{"formula": "a-InGaZnO₄ at a low density of 5.24 g/cm³", "case": "O atom (bonded to 1 In, 1 Ga and 1 Zn at 1.87 to 2.11 Å), defect-free, quenched sample 4", "xc": "r2SCAN with semicore states", "remark": "such values missed their lab check; a learned potential made the glass", "C_Q(¹⁷O) [MHz]": 4.35}